Y2Zn6Ge3 (P-62m), (10-10) surface, 6.5 Å film
functional: SG4
work function φ: 3.59 eV